{"compound": "bare Ge(100), with buckled dimers (p(2×2))", "system": "N atom (bonded to 3 Si, and to Ge of the surface) of intact adsorbed trisilylamine, coverage 0.78 per nm²", "method": "PBEsol ΔSCF on r2SCAN+rVV10 geometries", "remark": "its lab check passed, but had no case like this; at best metastable, as a reacted form is lower", "N 1s core-level binding energy (CLBE, from the surface's pre-adsorption vacuum level, aligned to one measured peak) [eV]": 403.57}
{"compound": "TiN(001)/monoclinic HfO2(010)/TiN(001) capacitor with excess oxygen (7.5 atoms/nm²)", "system": "N atom (bonded to 6 Ti at 2.09 to 2.24 Å; 2.9 Å from the defect's centre; 4.4 Å into the electrode from the electrode's other outer plane) at O on N's site (4.4 Å into the electrode from the electrode's outer plane) in a stack", "method": "r2SCAN ΔSCF", "remark": "atoms' shifts narrowly missed their lab check; one small model of the interface", "N 1s core-electron binding energy (CEBE) from the Fermi level, with one-line calibration to experiment [eV]": 396.93, "N 1s BE shift vs. the mean BE inside the defect-free electrode [eV]": -0.13}
{"compound": "amorphous HfO2 bearing 6.7 OH groups per square nanometer", "system": "N atom (bonded to 2 H and C, and to Hf of the surface) of intact adsorbed MeNH2, coverage 0.84 per nm²", "method": "PBEsol ΔSCF on r2SCAN+rVV10 geometries", "remark": "its lab check passed, but had no case like this; one small patch, and a learned potential made the glass", "N 1s core-level binding energy (CLBE, from the surface's pre-adsorption vacuum level, aligned to one measured peak) [eV]": 404.85}
{"compound": "(111) surface of TiN with a full NH overlayer where the next nitrogen layer would lie", "system": "surface N atom (bonded to 3 Ti, and to Al of the adsorbate; level with the adsorbate-free surface's top heavy atom) beside the adsorbed product of the step N-H* + AlMe3 → N-AlMe2* + CH4, coverage 1.08 per nm²", "method": "r2SCAN ΔSCF on r2SCAN+rVV10 geometries", "remark": "its lab check passed, but had no case like this; an idealized termination; the product may have lower forms", "N 1s core-level binding energy (CLBE, Fermi-level reference, aligned to one measured peak) [eV]": 395.92, "N 1s binding energy shift relative to the substrate peak [eV]": -1.30, "initial-state component of the N 1s binding energy shift with respect to the substrate line [eV]": -1.40, "final-state contribution to the N 1s core-level shift relative to the substrate peak [eV]": 0.10}
{"compound": "low-cristobalite SiO2 (101) facet terminated by single silanols at 4.9/nm²", "system": "N atom (in a molecule with no bond to the surface; bonded to 2 H and N; accepting an H bond from O, donating an H bond to O) of intact adsorbed Me2NNH2, coverage 0.61 per nm²", "method": "PBEsol ΔSCF on r2SCAN+rVV10 geometries", "remark": "its lab check passed, but had no case like this", "N 1s core-level binding energy (CLBE, from the surface's pre-adsorption vacuum level, aligned to one measured peak) [eV]": 406.38}
{"compound": "(OH + H)/Si(100)-(2×1) (one pair per dimer, all OH on one side of the row)", "system": "N atom (in a molecule with no bond to the surface; bonded to H, N and C) of intact adsorbed benzotriazole, coverage 0.85 per nm²", "method": "HSE06 ΔSCF on r2SCAN+rVV10 geometries", "remark": "its lab check passed, but had no case like this; the surface is metastable, as it has a lower form; less sure, as electrons probably drifted into a level that the hole pulls down", "N 1s core-level binding energy (CLBE, from the surface's pre-adsorption vacuum level, aligned to one measured peak) [eV]": 406.49}
{"compound": "adsorbate-free β-Si3N4(0001)", "system": "N atom (bonded to 2 C and Ti) of intact adsorbed Ti(NMe2)4, coverage 0.67 per nm²", "method": "PBEsol ΔSCF on r2SCAN+rVV10 geometries", "remark": "its lab check passed, but had no case like this; the surface is metastable, as it has a lower form; at best metastable, as a reacted form is lower; less sure, as electrons probably drifted into a level that the hole pulls down", "N 1s core-level binding energy (CLBE, from the surface's pre-adsorption vacuum level, aligned to one measured peak) [eV]": 405.03, "N 1s binding energy shift relative to the substrate peak [eV]": 2.22}
{"compound": "bare Pnma-NiSi(010) (shortest cell edge along b)", "system": "N atom (in C2H6N; bonded to 2 C, and to Si and Ni of the surface) of reacted Ta(NMe2)5 (split into C8H24N4Ta (on Ni and Si) and C2H6N (on Ni and Si)), coverage 0.44 per nm²", "method": "PBEsol ΔSCF on r2SCAN+rVV10 geometries", "remark": "its lab check passed, but had no case like this; the thin slab distorts; the surface is metastable, as it has a lower form; other products may be lower", "N 1s core-level binding energy (CLBE, Fermi-level reference, aligned to one measured peak) [eV]": 399.08}